DFT results

Crystal	Symmetry	System	Theory	Remark	Result
L21 Au2InTh	-	(110) face, 12.5 Å slab	DFT-r2SCAN	-	average DOS within approximately ±0.2 eV of the Fermi level 0.548 states/eV per atom
hexagonal Co2Pd	P-62m	(10-10) face, 7.8 Å slab	DFT-HSE06	doubtful: the cells may be in different spin or electronic states, so their differences needn't come from the stated change	average DOS within approximately ±0.2 eV of the Fermi level 0.253 states/eV per atom; spin polarization near the Fermi level -32.63 %; highest spin moment of any atom 2.193 μB
Co2Ni2Cu	-	(10-10) film, about 8 Å thick (on the ordered crystal's own axes)	DFT-PBEsol	-	average DOS within approximately ±0.2 eV of the Fermi level 1.097 states/eV per atom; spin polarization near the Fermi level -67.63 %; highest spin moment of any atom 1.925 μB
Pd3Cu	P63/mmc	(10-10) surface, 9.3 Å film	DFT-HSE06	doubtful	average DOS within approximately ±0.2 eV of the Fermi level 0.717 states/eV per atom
tetragonal FeNbNi2	I4/mmm	(100) face, 9.0 Å slab	DFT-r2SCAN	-	average DOS within approximately ±0.2 eV of the Fermi level 0.811 states/eV per atom; spin polarization near the Fermi level -21.48 %; highest spin moment of any atom 3.064 μB
orthorhombic BaIn2Ir	Cmcm	(001) face, 8.1 Å slab	DFT-PBEsol	-	average DOS within approximately ±0.2 eV of the Fermi level 0.610 states/eV per atom
Mg3Y4Bi	R-3m	(11-20) surface, 10.6 Å film	HSE12s	-	average DOS within approximately ±0.2 eV of the Fermi level 0.763 states/eV per atom
tetragonal NbScSi	P4/nmm	(100) face, 5.8 Å slab	DFT-r2SCAN	doubtful	average DOS within approximately ±0.2 eV of the Fermi level 1.131 states/eV per atom